Computed values

With DFT-r2SCAN, we obtain for YCo<sub>3</sub>Si<sub>2</sub> (P6/mmm, hexagonal) a magnetization M of 0.0 μB/atom.
Calculations on Ba<sub>3</sub>Mn<sub>3</sub>O<sub>7</sub> (C2/c, monoclinic) with DFT-r2SCAN yield a magnetization M of 0.0 μB/atom.
Calculations on LiBr (R-3) with DFT-PBE yield a magnetization M of 0.0 μB/atom.
With r2SCAN+rVV10, we obtain for NiTeI6 (R3) a magnetization M of 0.0 μB/atom.
With DFT-r2SCAN, we obtain for TlCu<sub>3</sub>Te<sub>2</sub> (C2/m, monoclinic) a magnetization M of 0.0 μB/atom.
With DFT-PBE, we obtain for BaPtTe (F-43m, cubic) a magnetization M of 0.0 μB/atom.
Calculations on Y3Pt3BiSb2 (I-4m2) with DFT-PBE yield a magnetization M of 0.0 μB/atom.
With DFT-PBE, we obtain for TbOsGa<sub>3</sub> (Pm-3m, cubic) (remark: 4f moments left out) a magnetization M of 0.0 μB/atom.
Calculations on CoOs<sub>3</sub>Ir<sub>6</sub> (P4/nmm, tetragonal) with DFT-r2SCAN yield a magnetization M of 0.2 μB/atom.
Calculations on Li<sub>4</sub>Ir<sub>3</sub>SnC (P3m1, trigonal) with DFT-r2SCAN yield a magnetization M of 0.0 μB/atom.
Calculations on Ta6C5 (C2/m) with DFT-PBE yield a magnetization M of 0.0 μB/atom.
Calculations on Rb<sub>2</sub>KYF<sub>6</sub> (Fm-3m, cubic) with DFT-r2SCAN yield a magnetization M of 0.0 μB/atom.
Calculations on Ba<sub>2</sub>TiSi<sub>2</sub>O<sub>8</sub> (P4bm, tetragonal) with DFT-r2SCAN yield a magnetization M of 0.0 μB/atom.
Calculations on thortveitite-type Ca2As2O7 (C2/m) with DFT-r2SCAN yield a magnetization M of 0.0 μB/atom.
With DFT-r2SCAN, we obtain for RbBF<sub>4</sub> (I-42m, tetragonal) a magnetization M of 0.0 μB/atom.
Calculations on cubic ZnS with DFT-r2SCAN yield a magnetization M of 0.0 μB/atom.